Simulation summary

formula & symmetry & case & method & remark & defect formation enthalpy ΔH$_{f}$ [eV] \\
\hline
Ti3WRu4 & R-3m & neutral Ru-on-Ti antisite (site 2 of 2), 32-atom cell, from the pure elements & optPBE-vdW & doubtful: it includes the strain energy of another functional's geometry & 1.59 \\